Calculated properties

Calculations on RuO4 on rutile-phase SnO2(110) bearing 4.7 singly coordinated OH and 4.7 bridging OH per nm² (coverage 0.78 × 10¹⁴ cm⁻², molecular state) with r2SCAN+rVV10 yield a distortion energy of the surface on adsorption of 0.02 eV, an adsorbate preparation energy of 0.01 eV, an interaction energy of the deformed adsorbate and surface of -0.52 eV, a non-local dispersion part of the adsorption energy of -0.29 eV, a change in zero-point energy upon adsorption of 0.02 eV and a highest harmonic wavenumber of the adsorbate of 983 cm⁻¹.